yttrium aluminum garnet (Y3Al5O12), B at an interstitial site
functional: r2SCAN with HSE06 band edges
remark: a lower state may be missing; a further charge may be stable
maximum stable charge state: 3 e
lowest stable charge state: -1 e

amorphous In-Ga-Zn oxide (In:Ga:Zn = 10:1:1), hydroxyl's O at interstitial H (charge +1)
functional: HSE06 ΔSCF on r2SCAN geometries
remark: a learned potential made the glass; without the cell's charged background, about 0.2 eV higher per unit of positive charge; some sites aren't minima in HSE06; some sites include a lasting rearrangement of the glass
ΔEB(O 1s) relative to the O average in the defect-free film (mean of 15 sites): 1.60 eV
lowest of 15 site-resolved oxygen 1s binding-energy shifts, with the oxygen mean in the defect-free film taken as zero: 0.79 eV
O 1s BE shift vs. the defect-free film's O mean (highest of 15 sites): 2.35 eV
average O 1s chemical shift for oxygen bonded to 2 In (4 sites, relative to the mean oxygen binding energy in the defect-free film): 1.48 eV
mean core-level binding-energy shift ΔEB of O 1s (4 sites bonded to 2 In and 1 Zn, zero at the O average of the defect-free film): 1.69 eV
average O 1s chemical shift for oxygen bonded to 3 In (7 sites, relative to the mean oxygen binding energy in the defect-free film): 1.63 eV